| Crystal | Space group | Case | measured | Method | Remark | Result |
|---|---|---|---|---|---|---|
| Rb₂Ga₂SeTe₃ | C2, No. 5 | - | - | DFT-PBEsol | - | formation energy from the elements -0.7 eV atom⁻¹ |
| PtSSe | P3m1, No. 156 | 6 GPa | - | BEEF-vdW | - | average volume per atom 18 Å3/atom |
| AuBiOTe | P4/nmm | - | - | MACE-MPA-0 (machine-learned potential) | - | C44 18.93 GPa; isotropic Poisson ratio (VRH) 0.348; longitudinal sound speed in the polycrystalline material 3.080 km/s; polycrystalline transverse sound velocity 1.487 km/s; θD from elastic constants 178.6 K |
| CsH2P | Amm2 | - | - | DFT-PBEsol | - | average volume per atom 21 Å3/atom |
| YAlCO | P6₃mc, No. 186 | - | - | DFT-PBEsol | - | static dielectric constant 19 |
| Y₂Cu₂Zn intermetallic | Immm, No. 71 | - | - | DFT-PBEsol | - | density of electronic states g(E) within roughly 0.2 eV on either side of the Fermi level 0.844 states/eV per atom; arithmetic mean of the Voigt and Reuss shear moduli 25.61 GPa; E_Hill 69.60 GPa; direction-averaged ωp 3.954 eV; mean ρ0 × λ over crystal directions 12.03 10⁻¹⁶ Ω m²; isotropic Poisson ratio (VRH) 0.359 |
| ordered Sn₀.₁Ge₀.₃Si₀.₆ | Imm2, No. 44 | - | - | r2SCAN+rVV10 | - | formation energy from the elements 0.1 eV atom⁻¹ |
| 2H-gold | - | - | Au (phase not stated): band gap = 0 eV (a metal, no gap) | hybrid DFT (HSE06) | - | calculated E_gap 0.0 eV |
| ZrRuRhGa | F-43m | - | - | PET-OMat-S (machine-learned potential) | - | formation energy from the elements -0.7 eV atom⁻¹ |
| strontium lanthanum niobium oxide SrLaNb₂O₆ | I4̄2m, No. 121 | - | - | DFT-PBEsol | - | density of electronic states g(E) within roughly 0.2 eV on either side of the Fermi level 0.355 states/eV per atom |
| cesium potassium sodium sulfide CsKNa₂S₂ | P4mm, No. 99 | - | - | hybrid DFT (HSE06) | - | average volume per atom 28 Å3/atom |
| ordered Mg₀.₂₅Cd₀.₇₅Te | P3m1, No. 156 | under uniaxial strain of -1% in the [11̄00] direction | - | hybrid DFT (HSE06) | without LO-TO splitting | highest phonon wavenumber at q = 0 (without LO–TO splitting) 259 cm-1 |
| AuIn3P2Te2 | P-4m2 | - | - | hybrid DFT (HSE06) | - | calculated min. direct gap 0.176 eV |
| HfTiPd₂W₂ intermetallic | Imm2, No. 44 | - | - | optB86b-vdW | - | density of electronic states g(E) within roughly 0.2 eV on either side of the Fermi level 1.052 states/eV per atom |
| MgZn₃S₂Se₂ | Pm, No. 6 | - | - | r2SCAN+rVV10 | - | average volume per atom 22 Å3/atom |
| BAl₃P₃As | Pm, No. 6 | - | - | DFT (LDA) | - | minimum optical phonon frequency ω_min at the Γ point (imaginary modes negative) 77.87 cm-1 |